Formula  Method  Remark  Periphery-diffusion hopping rate per path along the foot of the step at 25 °C [s⁻¹]  Periphery-diffusion hopping rate per path along the foot of the step at 100 °C [s⁻¹]  Periphery-diffusion hopping rate per path along the foot of the step at 250 °C [s⁻¹]  Periphery-diffusion hopping rate per path along the foot of the step at 400 °C [s⁻¹]
isolated Mg atom adsorbed at the B-type ledge of Pt(111) (triangular microfacet geometry)  transition-state theory on r²SCAN+rVV10 with PBEsol's prefactor  this method missed its lab check on barriers; the slab's magnetism may be an artefact  2.8e+08  1.7e+09  1.4e+10  4.3e+10